perovskite CuSeO3 [Pnma], Te substituting for Se, 25% Te / PBEsol+DMFT / largest persistent d-electron local moment in the paramagnet 0.878 Bohr magnetons / max. d-shell μ_inst 0.950 Bohr magnetons
CoCr(001) surface [Pmma], thickness t = 8.6 Å / PBEsol+DMFT / largest persistent d-electron local moment in the paramagnet 1.428 Bohr magnetons / max. d-shell μ_inst 2.582 Bohr magnetons / quasiparticle mass enhancement 1.903